{"compound": "Pd5Pt5Cu2", "space_group": "C2/m", "method": "DFT (r2SCAN)", "colour parameter L*": 88, "a* (CIELAB colour)": 0.00, "CIELAB b*": 5, "chroma (C*ab)": 5}
{"compound": "orthorhombic Sc₅TiRu₆", "space_group": "Immm", "method": "DFT (r2SCAN)", "colour parameter L*": 72, "a* (CIELAB colour)": -2, "CIELAB b*": -3, "chroma (C*ab)": 4}
{"compound": "orthorhombic LaMgCu₂", "space_group": "Pmmn", "method": "DFT (r2SCAN)", "colour parameter L*": 80, "a* (CIELAB colour)": -5, "CIELAB b*": 8, "chroma (C*ab)": 9}
{"compound": "Mg4NiGa3", "space_group": "Pmm2", "method": "DFT (r2SCAN)", "colour parameter L*": 84, "a* (CIELAB colour)": 3, "CIELAB b*": -3, "chroma (C*ab)": 4}
{"compound": "hexagonal Ti₅CuBi₃", "space_group": "P6₃/mcm", "method": "DFT (r2SCAN)", "colour parameter L*": 74, "a* (CIELAB colour)": 0.00, "CIELAB b*": 7, "chroma (C*ab)": 7}
{"compound": "Sc6IrAg5", "space_group": "Cmmm", "method": "DFT (r2SCAN)", "colour parameter L*": 69, "a* (CIELAB colour)": 10, "CIELAB b*": 9, "chroma (C*ab)": 13}
{"compound": "La8Te4SeS3", "space_group": "R-3m", "method": "r2SCAN+rVV10", "colour parameter L*": 50, "a* (CIELAB colour)": 18, "CIELAB b*": 0.00, "chroma (C*ab)": 18}
{"compound": "Y4Cu2AgAl", "space_group": "R-3m", "method": "DFT (r2SCAN)", "colour parameter L*": 73, "a* (CIELAB colour)": 0.00, "CIELAB b*": 5, "chroma (C*ab)": 5}
{"compound": "tetragonal CrFe₂Ni₉", "space_group": "P4/mmm", "method": "DFT (r2SCAN)", "colour parameter L*": 85, "a* (CIELAB colour)": 1, "CIELAB b*": 2, "chroma (C*ab)": 2}
{"compound": "orthorhombic La₄NiTe₃", "space_group": "Cmmm", "method": "r2SCAN+rVV10", "colour parameter L*": 61, "a* (CIELAB colour)": -1, "CIELAB b*": 2, "chroma (C*ab)": 2}
{"compound": "Zr4AlSi", "space_group": "P4/mcc", "method": "DFT (r2SCAN)", "colour parameter L*": 77, "a* (CIELAB colour)": -2, "CIELAB b*": 4, "chroma (C*ab)": 4}
{"compound": "tetragonal ScAuGa₅", "space_group": "P4/mmm", "method": "DFT (r2SCAN)", "colour parameter L*": 84, "a* (CIELAB colour)": 0.00, "CIELAB b*": 1, "chroma (C*ab)": 1}
{"compound": "Mg7Ag3", "space_group": "C2/m", "method": "DFT (r2SCAN)", "colour parameter L*": 92, "a* (CIELAB colour)": 1, "CIELAB b*": -1, "chroma (C*ab)": 2}
{"compound": "orthorhombic Ho₃WB₇", "space_group": "Cmcm", "method": "DFT (r2SCAN)", "colour parameter L*": 71, "a* (CIELAB colour)": -1, "CIELAB b*": 1, "chroma (C*ab)": 1}
{"compound": "CaGa2Al4", "space_group": "P42/mnm", "method": "DFT (r2SCAN)", "colour parameter L*": 88, "a* (CIELAB colour)": 1, "CIELAB b*": -1, "chroma (C*ab)": 1}
{"compound": "orthorhombic CaIrCu", "space_group": "Imma", "method": "DFT (r2SCAN)", "colour parameter L*": 80, "a* (CIELAB colour)": 2, "CIELAB b*": 1, "chroma (C*ab)": 2}
{"compound": "tetragonal La₄PdZn₃", "space_group": "P4/mmm", "method": "DFT (r2SCAN)", "colour parameter L*": 81, "a* (CIELAB colour)": -3, "CIELAB b*": 0.00, "chroma (C*ab)": 3}
{"compound": "tetragonal Ca₄LaTe₅", "space_group": "I4/mmm", "method": "r2SCAN+rVV10", "colour parameter L*": 50, "a* (CIELAB colour)": 1, "CIELAB b*": -11, "chroma (C*ab)": 11}
{"compound": "NiIr5Ga6", "space_group": "P2/m", "method": "DFT (r2SCAN)", "colour parameter L*": 75, "a* (CIELAB colour)": 2, "CIELAB b*": 4, "chroma (C*ab)": 5}
{"compound": "trigonal LiSmCu₂P₂", "space_group": "P3̄m1", "method": "DFT (r2SCAN)", "colour parameter L*": 70, "a* (CIELAB colour)": 1, "CIELAB b*": 0.00, "chroma (C*ab)": 1}
{"compound": "Chevrel-phase NdMo₆Se₈", "method": "DFT (r2SCAN)", "colour parameter L*": 71, "a* (CIELAB colour)": 1, "CIELAB b*": -1, "chroma (C*ab)": 1}
{"compound": "monoclinic La₃Ag₄Sn₂", "space_group": "C2/m", "method": "DFT (r2SCAN)", "colour parameter L*": 77, "a* (CIELAB colour)": -3, "CIELAB b*": 9, "chroma (C*ab)": 10}
{"compound": "tetragonal TiNbMo₂", "space_group": "P4/mmm", "method": "DFT (r2SCAN)", "colour parameter L*": 79, "a* (CIELAB colour)": 1, "CIELAB b*": 1, "chroma (C*ab)": 1}
{"compound": "cubic MnCoRhGe", "space_group": "F4̄3m", "method": "DFT (r2SCAN)", "colour parameter L*": 74, "a* (CIELAB colour)": -6, "CIELAB b*": -4, "chroma (C*ab)": 7}